* HoMn$_3$Sn$_2$ (space group P-62m): GGA-PBE energy of formation -0.05 eV per atom
* PbCd6S7 (space group R3m): LDA energy of formation -0.69 eV per atom
* MgZn$_2$O$_3$ (space group P6$_3$mc): GGA-PBEsol energy of formation -1.90 eV per atom
* TlGaSeTe (space group Cm): LDA energy of formation -0.25 eV per atom
* ScBiFe2O6 (space group R3), spins ferromagnetic: r2SCAN+rVV10 (remark: doubtful: it includes the strain energy of another functional's geometry) energy of formation -2.06 eV per atom
* InGa$_3$As$_4$ (space group P-4m2): GGA-PBE (remark: doubtful: it includes the strain energy of another functional's geometry) energy of formation -0.29 eV per atom
* PdNi (space group R-3m): optB88-vdW (remark: doubtful: it includes the strain energy of another functional's geometry) energy of formation 0.08 eV per atom
* SnCSi2O8 (space group Imm2): GGA-PBE (remark: doubtful: it includes the strain energy of another functional's geometry) energy of formation -1.73 eV per atom
* Bi$_2$InSbSe$_6$, sheet: PBE+D4 energy of formation -0.32 eV per atom
* beta-BiI: PBE+D3(BJ) energy of formation -0.51 eV per atom [observed: formation enthalpy -13.33 kcal/mol (298 K)]
* Mg$_6$S$_4$SeTe (space group P3m1): GGA-PBEsol energy of formation -1.26 eV per atom
* BaCaZr$_2$O$_6$ (space group P4/mmm): GGA-PBEsol energy of formation -3.31 eV per atom
* RbMo₂O₆ (space group #227): LDA energy of formation -2.32 eV per atom
* RbYHf$_2$O$_6$ (space group P4/mmm): MACE-MPA-0 (machine-learned potential) energy of formation -3.30 eV per atom
* In$_2$TeN (space group Imma): GGA-PBE energy of formation 0.34 eV per atom
* Al$_2$PAs (space group R3m): LDA energy of formation -0.53 eV per atom
* Rb$_2$Cr$_2$Al$_2$O$_7$ (space group P-3m1): PBE+U energy of formation -2.40 eV per atom
* L12 Ni$_3$Fe (space group Pm-3m): r²SCAN (remark: doubtful: it includes the strain energy of another functional's geometry) energy of formation -0.12 eV per atom
* Pt2SbAs (space group P-6m2): GGA-PBEsol energy of formation -0.32 eV per atom
* FeCoB$_2$ (space group Amm2): PET-OMat-S (machine-learned potential) energy of formation -0.36 eV per atom
* rhombohedral Sb2Se3 (space group R-3m): PBE+D3(BJ) energy of formation -0.27 eV per atom [observed: Sb2Se3 (Pnma): formation enthalpy -127.7 kJ/mol (298 K)]
* TaSiC$_2$ (space group P3m1), ordered, space group P3m1, 38% unlike pairs: PET-OMAD-S (machine-learned potential) energy of formation 0.04 eV per atom
* HfSi$_5$N$_8$ (space group Pm): vdW-DF-C09 (remark: doubtful: it includes the strain energy of another functional's geometry) energy of formation -1.34 eV per atom
* Sc$_2$YAlO$_6$ (space group P-6m2): SevenNet-0 (machine-learned potential) energy of formation -3.25 eV per atom